1. La6RuRh2Ir (R3): r2SCAN main component V_zz of the EFG tensor at Ir -14.4 ×10²¹ V/m², electric field gradient asymmetry η at the iridium nucleus 0.00
2. Rh(001) on top of α-cristobalite-structured SiO₂(001): r2SCAN+rVV10 (remark: this method failed a lab check: a work of adhesion's change between two substrates) ideal work of separation 0.72 J m-2, interfacial work of adhesion (bounded above by 2γ of the metal) 0.72 J m-2, equilibrium contact angle 140 °
3. Mo₂CuBa₂F₁₄ (C2/c): r2SCAN+U E_hull 49 meV/atom
4. AuSbP₂O₈ (C2/m), 197Au Mössbauer spectroscopy: r2SCAN ΔE_Q(Au) -3.02 mm/s, main component V_zz of the EFG tensor at Au -28.5 ×10²¹ V/m², electric field gradient asymmetry η at the gold nucleus 0.04
5. BiHgSr₂P (P2₁/m): r2SCAN+rVV10 main component V_zz of the EFG tensor at Hg 52.6 ×10²¹ V/m², electric field gradient asymmetry η at the mercury nucleus 0.58, unsigned quadrupole coupling constant (QCC) of Hg 492 MHz, highest ν_NQR(Hg) 259 MHz
6. Sn₃Mg₅K₂ (I4/mmm): r2SCAN with spin–orbit coupling (remark: The undoped crystal's own electrons and holes change the coefficient by 10 μV/K or more up to 10²¹ per cm³ at 300 K, up to 10²¹ at 600 K and up to 10²¹ at 900 K, and the second set's often at heavier doping and lower temperature too. Those values, of which some even have their sign reversed, hang on the overlap, and on giving electrons and holes the same relaxation time. r2SCAN can close a real gap. HSE06 gives these bands no gap) Seebeck tensor component S_cc at 900 K without doping -21 μV K⁻¹
7. face-centered cubic Pt(100)/orthorhombic PdSe₂(001) interface: r2SCAN+rVV10 with HSE06 band edges (remark: this method failed a lab check: a barrier's change between two metals on one substrate) Schottky barrier height for electrons 0.26 eV
8. PuNCl (R-3m): r2SCAN+rVV10 minimum Pu–N interatomic distance 2.24 angstrom, minimum Pu–Cl interatomic distance 2.86 angstrom
9. AuCuAg₂F₆ (P-1), 197Au Mössbauer spectroscopy: r2SCAN ΔE_Q(Au) 0.63 mm/s, main component V_zz of the EFG tensor at Au 5.71 ×10²¹ V/m², electric field gradient asymmetry η at the gold nucleus 0.51
10. cubic TiW(100) [bcc (100)] grown on orthorhombic Sr₃GeO(010): r2SCAN+rVV10 interfacial dipole energy 1.89 eV
11. La3Ni2IrZn3 (P-62m), 193Ir Mössbauer spectrum: r2SCAN ΔE_Q(Ir) -0.08 mm/s
12. Ga₃Au₂Sc₃ (P-62m), 197Au Mössbauer spectroscopy: r2SCAN ΔE_Q(Au) 1.10 mm/s, main component V_zz of the EFG tensor at Au 10.3 ×10²¹ V/m², electric field gradient asymmetry η at the gold nucleus 0.00
13. AsTeSe₃ (P2₁/m), conduction-band electrons: r2SCAN with spin–orbit coupling (remark: The undoped crystal's own electrons and holes change the coefficient by 10 μV/K or more up to 10²¹ per cm³ at 300 K, up to 10²¹ at 600 K and up to 10²¹ at 900 K, and the second set's often at heavier doping and lower temperature too. Those values, of which some even have their sign reversed, hang on the overlap, and on giving electrons and holes the same relaxation time. r2SCAN can close a real gap. HSE06 gives these bands no gap) S (900 K, doping 1e+19 cm⁻³) 3 μV K⁻¹, S (900 K, doping 1e+20 cm⁻³) 3 μV K⁻¹, S (900 K, doping 1e+21 cm⁻³) 5 μV K⁻¹
14. AgSbS (Pnma): r2SCAN with spin–orbit coupling (remark: The undoped crystal's own electrons and holes change the coefficient by 10 μV/K or more up to 10¹⁸ per cm³ at 300 K, up to 10¹⁹ at 600 K and up to 10²⁰ at 900 K, and the second set's often at heavier doping and lower temperature too. Those values, of which some even have their sign reversed, hang on the gap, and on giving electrons and holes the same relaxation time. r2SCAN usually makes a gap too narrow) thermoelectric power of the undoped crystal at 300 K -8 μV K⁻¹
15. HgCuAgSiS₄ (I-4), valence-band holes: HSE06 with spin–orbit coupling max. power factor/τ (T = 300 K) 32 ×10¹⁰ W/(m K² s), max. power factor/τ (T = 600 K) 67 ×10¹⁰ W/(m K² s), max. power factor/τ (T = 900 K) 81 ×10¹⁰ W/(m K² s)
16. CdSnₓSi₁₋ₓAs₂ (x = 0.75) (I-42d), randomly substituted solid solution: HSE06 calculated E_g 0.50 eV
17. TiUI₆ (C2/m): r2SCAN+U+rVV10 shifted to the HSE06 gap 589 nm refractive index 1.84, coefficient of direct absorption for 589 nm light 7.3 per μm
18. SnInAuSe₃ (Cmcm), 197Au Mössbauer spectroscopy: r2SCAN+rVV10 ΔE_Q(Au) -3.82 mm/s, main component V_zz of the EFG tensor at Au -35.9 ×10²¹ V/m², electric field gradient asymmetry η at the gold nucleus 0.10
19. RuRhPt4 (P4/mmm): r2SCAN with spin–orbit coupling magnetocrystalline anisotropy constant -1.87 MJ/m³, MAE -1.0 meV per magnetic atom
20. CrMnGa (I4mm): r2SCAN with spin–orbit coupling magnetocrystalline anisotropy constant 0.046 MJ/m³, MAE 0.0061 meV per magnetic atom
21. NiK₂I₂Br₂ (Fmmm): r2SCAN+U+rVV10 electron DOS effective mass 17 m_e, conduction-band effective DOS at 300 K 1.8e+21 per cm³, CB1–CB2 separation within the CBM spin channel 0.32 eV, effective hole mass 1.0 m_e, hole DOS effective mass 3.4 m_e, effective density of states in the valence band at 300 K 1.6e+20 per cm³
22. Sr5NbN4F2 (Amm2): r2SCAN E_hull 72 meV/atom, cohesive energy 4.84 eV/atom
23. MgSeO4 (Pnma), C on O's site, site 8d at 0.12 0.05 0.33: r2SCAN with HSE06 band edges transition level ε(4+/2+) measured from the VBM 0.50 eV, transition level ε(4+/2+) measured down from the CBM 5.12 eV, transition level ε(2+/+) measured from the VBM 2.51 eV, transition level ε(2+/+) measured down from the CBM 3.12 eV, transition level ε(+/0) measured from the VBM 4.47 eV, donor ionization energy (+/0) 1.16 eV
24. AuLaSb₂ (P4/nmm): MS2 elastic stiffness constant C11 123 GPa, elastic stiffness constant C12 54.9 GPa, elastic stiffness constant C13 54.8 GPa, elastic stiffness constant C33 89.1 GPa, elastic stiffness constant C66 47.8 GPa
25. Bi₂MnTi₄ (I4/mcm): r2SCAN with spin–orbit coupling magnetocrystalline anisotropy constant -1.40 MJ/m³, MAE -1.2 meV per magnetic atom
26. trigonal BiPO₄(10-10)/cubic SrTe(100) heterojunction: r2SCAN+rVV10 with HSE06 band edges valence-band edge of the film above that of the substrate -2.71 eV, conduction-band edge of the film above that of the substrate 0.01 eV
27. K2Fe2Br7 (P-1): HSE06 calculated E_g 2.10 eV
28. Cd₂MgSe₃ (Imm2): r2SCAN+rVV10 one-dimensional rms displacement of Mg atoms at 0 K 0.061 angstrom, one-dimensional rms displacement of Cd atoms at 0 K 0.048 angstrom, one-dimensional rms displacement of Se atoms at 0 K 0.047 angstrom
29. In₄PtMg (I4/mcm): r2SCAN main component V_zz of the EFG tensor at Pt 3.42 ×10²¹ V/m², electric field gradient asymmetry η at the platinum nucleus 0.00
30. PdIrNi₂ (R-3m), 193Ir Mössbauer spectroscopy: r2SCAN ΔE_Q(Ir) 1.31 mm/s, main component V_zz of the EFG tensor at Ir 8.49 ×10²¹ V/m², electric field gradient asymmetry η at the iridium nucleus 0.00
31. Cu₅Na₈O₁₀ (Cm): r2SCAN shifted to the HSE06 gap coefficient of direct absorption for 589 nm light 36 per μm
32. MnZn₄S₅ (P3m1): r2SCAN one-dimensional rms displacement of Zn atoms at 0 K 0.047 angstrom, one-dimensional rms displacement of Mn atoms at 0 K 0.051 angstrom, one-dimensional rms displacement of S atoms at 0 K 0.050 angstrom